Computed values

Within DFT-r2SCAN, a (100) slab of Ga6P3Sb2As (C2) (film thickness 12.3 Å) is found to have a conduction band minimum below the vacuum level of 4.00 eV. A neutral Sn-on-Se antisite defect (SnSe) (site 3 of 4) in a sheet of Sn2GeS2Se4 (27-atom simulation cell) was studied in DFT-r2SCAN, where its conduction band minimum below the vacuum level equals 4.88 eV. Within DFT-HSE06, a (11-20) slab of CdHgSTe (P3m1) (film thickness 4.4 Å) is found to have a conduction band minimum below the vacuum level of 3.48 eV. A sheet of MoWTe4 (Pmmn) (N = 2 layers) was studied in DFT-r2SCAN, where its conduction band minimum below the vacuum level equals 3.76 eV. The (010) surface of In3GaAs2Sb2 (Cm) (8.8 Å film) was studied in DFT-r2SCAN, where its conduction band minimum below the vacuum level equals 3.89 eV. A (100) slab of SiO2 (P21) (film thickness 13.1 Å) was studied in DFT-PBE, where its conduction band minimum below the vacuum level equals 4.68 eV. Experimentally, SiO2 (amorphous) has an electron affinity of 0.9 eV (298 K). Within DFT-r2SCAN, the (11-20) surface of InBPAs (P3m1) (3.7 Å film) is found to have a conduction band minimum below the vacuum level of 4.30 eV. Within DFT-PBE, a (010) slab of PbSnSTe (Cm) (film thickness 8.8 Å) is found to have a conduction band minimum below the vacuum level of 3.59 eV. A (11-20) slab of YAuS2 (P3m1) (film thickness 4.4 Å) was studied in revPBE, where its conduction band minimum below the vacuum level equals 3.12 eV. Within DFT-r2SCAN, a sheet of Zr2Hf2Te3Se3S2 is found to have a conduction band minimum below the vacuum level of 5.03 eV. Within DFT (LDA), a sheet of InSbTe3 (R3m) (1-layer slab) (remark: doubtful) is found to have a conduction band minimum below the vacuum level of 4.58 eV. Within DFT (LDA), a (001) slab of BaCO3 (Pnma) (film thickness 4.4 Å) is found to have a conduction band minimum below the vacuum level of 1.14 eV. Within DFT (LDA), a (010) slab of SnS (Pnma) (film thickness 6.0 Å) is found to have a conduction band minimum below the vacuum level of 4.45 eV. Experiment gives SnS (Pnma) an electron affinity of 3.65 eV (single crystal, 300 K, XPS and IPES). A (010) slab of AlGa3P2As2 (Cm) (film thickness 5.9 Å) was studied in revPBE, where its conduction band minimum below the vacuum level equals 4.85 eV. A (110) slab of zinc-blende AlAs (F-43m) (film thickness 8.0 Å) was studied in PBE+D3(BJ), where its conduction band minimum below the vacuum level equals 4.21 eV. When AlAs (F-43m) is measured, the electron affinity is 3.5 eV (300 K). A (001) slab of SnHfO4 (P21/m) (film thickness 13.6 Å) was studied in DFT (LDA), where its conduction band minimum below the vacuum level equals 4.85 eV.